According to DFT-r2SCAN, Rb2MgZnF6 [P4/mmm] has an in-plane (ab) hole effective mass of 9.4 m₀ and a mh* along c of 0.89 m₀.
According to r2SCAN+rVV10, AgPbUS4 [Imma] has a hole effective mass along [100] of 0.81 m₀, a hole effective mass along the b axis of 0.92 m₀ and a mh* along c of 1.3 m₀.
According to DFT-r2SCAN, DyMo2SbO9 [C2/c] has a hole effective mass at 18° from the a axis of 6.5 m₀, a mh at 18° to the (001) plane normal of 17 m₀ and a hole effective mass along the b axis of 50 m₀.
At the DFT-r2SCAN level, RbPbAsO4 [P21/m] shows a hole effective mass along the b axis of 2.8 m₀ and a hole effective mass along [100] of 3.8 m₀.